{"formula": "Mg₂Sn₃Se₇S", "sg": "P2₁3", "xc": "r2SCAN+rVV10", "average volume per atom [Å^3/atom]": 25.3}
{"formula": "Gd2NH3", "sg": "Pn-3m", "xc": "HSE06", "remark": "the magnetic order is undecided", "largest atom-resolved magnetic moment [μB]": 6.88, "net magnetization [T]": 0.00}
{"formula": "ZnBePN3", "sg": "Cc", "case": "(110) surface", "xc": "r2SCAN", "γ_surf [J/m2]": 1.98}
{"formula": "Cu6Cd6Al5GeS18", "sg": "P1", "xc": "r2SCANh", "average volume per atom [Å^3/atom]": 20.6}
{"formula": "Rh₂InGa", "sg": "P4/mmm", "xc": "revTPSS", "magnetic moment per atom [μB/atom]": 0.00}
{"formula": "InSbO₃", "sg": "R3̄", "case": "(0001)-oriented surface", "xc": "r2SCAN+rVV10", "ionization potential (semilocal DFT) [eV]": 5.73, "electron affinity E_ea calculated with a semilocal XC functional [eV]": 2.42}
{"formula": "Ti₁₂Si₁₇As₇", "sg": "Amm2", "xc": "r2SCAN", "density ρ [g/cm^3]": 4.83, "energy relative to the most stable decomposition products [meV per atom]": 41, "cohesive energy per atom [eV/atom]": 4.92, "DOS at the Fermi level [per eV per atom]": 0.25}
{"formula": "In₂SeS₂", "sg": "Cc", "case": "As dopant on a Se site", "xc": "the study of a defect (r2SCAN+rVV10, against HSE06's band edges)", "defect formation enthalpy at mid-gap E_F under the growth conditions most favourable to the defect [eV]": 0.91}